DFT results

Pb$_2$TiTaO$_6$ (space group P4/mmm), uniaxial [110] strain of +1.6% | SCAN | density of states N(E) averaged over approximately E$_F$ ± 0.2 eV: 0.275 states/eV per atom | spin polarization ratio near the Fermi energy: 51.31 %
PtPdGeSi (space group Pm), -3% axial strain along [100] at fixed cross-section | DFT-LDA | density of states N(E) averaged over approximately E$_F$ ± 0.2 eV: 0.243 states/eV per atom
GaAl$_2$As$_2$Bi (space group P3m1), using the GaAl$_2$As$_2$Sb cell parameters | DFT-LDA | density of states N(E) averaged over approximately E$_F$ ± 0.2 eV: 0.036 states/eV per atom | G$_{VRH}$: 35.24 GPa | VRH-averaged elastic modulus E: 90.41 GPa | second-order elastic constant C$_{11}$: 121.8 GPa | second-order elastic constant C$_{12}$: 46.37 GPa | second-order elastic constant C$_{13}$: 37.98 GPa
TiPtSe$_2$Te$_2$ (space group P$\bar{3}$m1), at 1 GPa | rev-vdW-DF2 | density of states N(E) averaged over approximately E$_F$ ± 0.2 eV: 0.590 states/eV per atom | spin polarization ratio near the Fermi energy: 41.79 % | max. atomic spin moment m$_s$: 0.280 Bohr magnetons
Ti$_4$TeS$_3$ (space group P$\bar{6}$m2), +4.5% shear deformation between [1$\bar{1}$00] and [11$\bar{2}$0] | GFN1-xTB (tight binding) | density of states N(E) averaged over approximately E$_F$ ± 0.2 eV: 4.488 states/eV per atom
IrPtNi$_2$Si$_4$ (space group Pm) | DFT-LDA | density of states N(E) averaged over approximately E$_F$ ± 0.2 eV: 0.276 states/eV per atom
TiCoCuAl (space group Pmmm) | revPBE | density of states N(E) averaged over approximately E$_F$ ± 0.2 eV: 0.815 states/eV per atom | average v$_F$: 3.158 10⁵ m/s
TiMo (space group Cmmm), uniaxial [010] strain of -1.6% | r2SCAN meta-GGA | density of states N(E) averaged over approximately E$_F$ ± 0.2 eV: 1.194 states/eV per atom | average v$_F$: 4.419 10⁵ m/s
KFe2As2 (space group I4/mmm), +1% uniaxial strain along [100], other dimensions held | DFT (PBEsol) | density of states N(E) averaged over approximately E$_F$ ± 0.2 eV: 0.861 states/eV per atom | spin polarization ratio near the Fermi energy: -65.61 % | max. atomic spin moment m$_s$: 0.787 Bohr magnetons | energy relative to the unstrained structure: 0.422 meV per atom | uniaxial stress (tension positive): 0.796 GPa
TiVSi$_2$ (space group R$\bar{3}$m) | r2SCAN meta-GGA | density of states N(E) averaged over approximately E$_F$ ± 0.2 eV: 0.681 states/eV per atom | average v$_F$: 2.951 10⁵ m/s
Pd$_4$GeSi$_3$ (space group Pm), using the Ni$_4$GeSi$_3$ cell parameters | DFT (PBEsol) | density of states N(E) averaged over approximately E$_F$ ± 0.2 eV: 0.183 states/eV per atom
HgSb$_3$ (space group Pm$\bar{3}$m), using the HgBi$_3$ cell parameters | DFT-LDA | density of states N(E) averaged over approximately E$_F$ ± 0.2 eV: 0.768 states/eV per atom
GaAl$_2$ (space group I4/mmm), at 5 GPa | MS2 | density of states N(E) averaged over approximately E$_F$ ± 0.2 eV: 0.370 states/eV per atom
W$_2$MoN$_3$ (space group Amm2), under biaxial strain of +2% in the (001) plane, other dimensions fixed | r2SCAN meta-GGA | density of states N(E) averaged over approximately E$_F$ ± 0.2 eV: 0.543 states/eV per atom | direction-averaged in-plane stress σ$_{ip}$ (positive for tension): 17.36 GPa
La2NiZnSb4 (space group P-4m2), -1.6% biaxial strain in the (110) plane | revTPSS | density of states N(E) averaged over approximately E$_F$ ± 0.2 eV: 0.310 states/eV per atom
Re$_2$S$_3$Te (space group P3m1) | PBE+D3(BJ) | density of states N(E) averaged over approximately E$_F$ ± 0.2 eV: 0.685 states/eV per atom | spin polarization ratio near the Fermi energy: 19.60 % | max. atomic spin moment m$_s$: 0.470 Bohr magnetons